Computed values

Compound  Space group  Method  532 nm k value of the film  Refractive index n of the film at 532 nm
SiSe2 (silicon diselenide)  I-42d  r2SCAN with the gap of HSE06, with independent particles  0.00  2.60
OI-TiO2  Pbca  r2SCAN with the gap of HSE06, with independent particles  0.00  2.65
Nb1 O11 Ta3 Tl2  C2/c  r2SCAN with the gap of HSE06, with independent particles  0.00  2.59
La2ZrTiO4N2  Pc  r2SCAN with the gap of HSE06, with independent particles  0.00  2.61
ThZrGe2NbN7  Cmm2  r2SCAN with the gap of HSE06, with independent particles  0.00  2.70
Hf1 O12 Ti5  Cmmm  r2SCAN with the gap of HSE06, with independent particles  0.00  2.49
Al8C5S2  P-3m1  r2SCAN with the gap of HSE06, with independent particles  0.00  2.54
Ge4 Mo1 N14 Th4 Ti1  Cm  r2SCAN with the gap of HSE06, with independent particles  0.00  2.62
BaSrTi2O6  P4/mmm  r2SCAN with the gap of HSE06, with independent particles  0.00  2.39
zinc-blende magnesium telluride  -  r2SCAN with the gap of HSE06, with independent particles  0.00  2.44
Ba2 Sr1 Te3  Immm  r2SCAN with the gap of HSE06, with independent particles  0.00  2.56
Li2BaTe2  Pnma  r2SCAN with the gap of HSE06, with independent particles  0.00  2.58